Calculated properties

According to r²SCAN, MgTi2Ni2 [#127] has a D(EF) of 0.59 per eV per atom.
At the r²SCAN level, ScTaB3 [#63] shows a D(EF) of 0.27 per eV per atom.
At the r²SCAN level, Zr2GaC [P63/mmc] shows a D(EF) of 0.30 per eV per atom.
At the r²SCAN level, Nb6MoCr [#139] shows a D(EF) of 0.99 per eV per atom.
According to r²SCAN+rVV10, La4Sb2AsP [P2/m] has a D(EF) of 0.060 per eV per atom.
According to r²SCAN, Pt5ZnGe [#123] has a D(EF) of 0.61 per eV per atom.
According to r²SCAN, Y2Rh4Ga5 [Fmmm] has a D(EF) of 0.54 per eV per atom.
At the r²SCAN level, Ti5AgZn6 [#71] shows a D(EF) of 0.53 per eV per atom.
According to r²SCAN, V6NiGe [#200] has a D(EF) of 1.00 per eV per atom.
At the r²SCAN level, CrMnZn2 [#6] shows a D(EF) of 0.40 per eV per atom.
According to r²SCAN, Mg5AgAu2 [Pbam] has a D(EF) of 0.29 per eV per atom.
According to r²SCAN, SrCaZnSi3 [#69] has a D(EF) of 0.38 per eV per atom.
At the r²SCAN level, Fe2Rh3Pd [P4/mmm] shows a D(EF) of 0.45 per eV per atom.
At the r²SCAN level, NbV2Si [Cmcm] shows a D(EF) of 0.57 per eV per atom.
At the r²SCAN level, Ti3V3Au2 [#25] shows a D(EF) of 0.72 per eV per atom.
At the r²SCAN level, Zr3Cu2Zn [#227] shows a D(EF) of 1.02 per eV per atom.
According to r²SCAN, Ca2Pt3AuGe4 [#115] has a D(EF) of 0.37 per eV per atom.
At the r²SCAN level, ScNi4Si2 [#136] shows a D(EF) of 0.79 per eV per atom.
According to r²SCAN, ScHfFeRu [F-43m] has a D(EF) of 0.64 per eV per atom.
At the r²SCAN level, Ba5Ga5As [#187] shows a D(EF) of 0.24 per eV per atom.
According to r²SCAN+rVV10, La3GeBi [#63] has a D(EF) of 0.66 per eV per atom.
According to r²SCAN, Ti2Rh6H [#225] has a D(EF) of 0.50 per eV per atom.
According to r²SCAN+U, PbV6O11 [#12] has a D(EF) of 0.073 per eV per atom.
According to r²SCAN+rVV10, La3ScTe4 [#65] has a D(EF) of 0.71 per eV per atom.
According to r²SCAN, Mn2RuZnN [#123] has a D(EF) of 0.61 per eV per atom.
At the r²SCAN+rVV10 level, Te3Se [#12] shows a D(EF) of 0.51 per eV per atom.
At the r²SCAN level, Sm5Ga3 [#130] shows a D(EF) of 0.70 per eV per atom.
At the r²SCAN+rVV10 level, Y3Te4 [I4/mmm] shows a D(EF) of 0.29 per eV per atom.
At the r²SCAN level, V3Mo2Al [#123] shows a D(EF) of 0.65 per eV per atom.
According to r²SCAN+U, PdCrO2 delafossite has a D(EF) of 0.13 per eV per atom.
According to r²SCAN, Pd3Bi [#139] has a D(EF) of 0.36 per eV per atom.
At the r²SCAN level, Lu3Al2 [#136] shows a D(EF) of 0.59 per eV per atom.